DFT results

Cs$_2$NiPdF$_6$ in P4/mmm, No. 123 | r²SCAN+U | calculated E$_g$^dir 1.89 eV
LiTlO in P3m1, No. 156 | HSE | calculated E$_g$^dir 2.22 eV
NiMnTiO$_4$ in Imma, No. 74 | r²SCAN | calculated E$_g$^dir 1.03 eV
ordered Ba$_{0.5}$Sr$_{0.5}$Fe$_2$O$_4$ in P$\bar{3}$1m, No. 162 | r²SCAN+U | calculated E$_g$^dir 3.66 eV
CaMnIrO$_6$ in Fdd2, No. 43 | r²SCAN | calculated E$_g$^dir 0.87 eV
LaAlCO in P4/nmm, No. 129 | HSE | calculated E$_g$^dir 2.18 eV
AsCl$_5$ in R$\bar{3}$m, No. 166 | r²SCAN+D4 | calculated E$_g$^dir 1.74 eV
Cs2BiCl5 in C2/m | HSE | calculated E$_g$^dir 4.66 eV
ordered LiIn$_{0.5}$Al$_{0.5}$Se$_2$ in Pc, No. 7 | HSE | calculated E$_g$^dir 3.22 eV
elpasolite K$_2$NaScF$_6$ in Fm$\bar{3}$m, No. 225 | HSE | calculated E$_g$^dir 9.01 eV | crystallographic density D$_x$ 2.80 g cm⁻³ | decomposition energy (negative if stable) -16 meV atom⁻¹
Sr3BiCrO3 in P63/m | r²SCAN | calculated E$_g$^dir 1.67 eV
YbLu2F8 in Cm | HSE | calculated E$_g$^dir 3.29 eV | crystallographic density D$_x$ 7.95 g cm⁻³
CsBiSI$_2$ in P2$_1$/m, No. 11 | HSE | calculated E$_g$^dir 2.26 eV
BaPbTi2O6 in P4mm | HSE | calculated E$_g$^dir 3.62 eV
MnMoO(PO$_4$) in C2/c, No. 15 | r²SCAN+U | calculated E$_g$^dir 2.85 eV
YbI$_2$ in Pnma, No. 62 | HSE | calculated E$_g$^dir 3.23 eV